Simulation summary

Calculations on BaSr2NiO4 (barium strontium nickel oxide) (C2/c) with r²SCAN yield a volume of 16.5 Å³ per atom.
With r²SCAN, we obtain for Ti3CuB4 (titanium copper boride) (Pmmm) a density of 5.245 g/cm³, a mean distance to the nearest neighbour of 2.032 Å, a lattice constant a of 3.013 Å, a lattice constant b of 3.277 Å, a lattice constant c of 8.026 Å and a mean distance from the Cu site to its 2 nearest neighbours of 2.232 Å.
With r²SCAN, we obtain for Sc3GaO (scandium gallium oxide) (Pm-3m) a bulk modulus of 113 GPa.
With MACE-MPA-0 (machine-learned potential), we obtain for ScBiS2 (scandium bismuth sulfide) (C2/c) (-2.4% strain along the [010] axis, no transverse cell relaxation) an energy relative to the unstrained cell of 3.432 meV/atom and a uniaxial stress, positive in tension of -2.011 GPa.
With r²SCAN, we obtain for InGaAsSb (R3m) (remark: doubtful: two programs disagree under PBEsol; metallic, and in good metals electrons carry most of the heat; the lattice part leaves out scattering by electrons, so may be too high) a mean lattice thermal conductivity at 300 K of 10.28 W/(m K), a lattice thermal conductivity across the c axis at 300 K of 10.51 W/(m K), a lattice thermal conductivity along the c axis at 300 K of 9.817 W/(m K) and a mean lattice thermal conductivity at 300 K with a single isotope of each element of 10.35 W/(m K).
With GGA-PBEsol, we obtain for Ta2GaB (tantalum gallium boride) (R3m) (with the lattice vectors of Ta2GaC) a calculated band gap of 0.00 eV.
With PET-OMat-S (machine-learned potential), we obtain for Ga3Al2AsSb4 (Imm2) (-0.75% uniaxial strain along [010]) a lowest optical phonon at the zone centre (negative if imaginary) of 45.12 cm⁻¹.
With r²SCAN, we obtain for CsTaOBrCl3 (P1) a volume of 28.9 Å³ per atom.
With optB86b-vdW, we obtain for SbNbO4 (Cmc2_1) (remark: doubtful: it includes the strain energy of another functional's geometry) a formation energy of -2.18 eV per atom.
With TM, we obtain for Zr2RuIn intermetallic (P4/mmm) a volume of 19.6 Å³ per atom.
With optB88-vdW, we obtain for Ca4AlAs (calcium aluminum arsenide) (P4/mmm) a formation energy of -0.62 eV per atom.
Calculations on SbInF6 (R-3) with PET-OMat-S (machine-learned potential) (remark: without LO-TO splitting) yield a highest zone-center phonon of 516 cm⁻¹.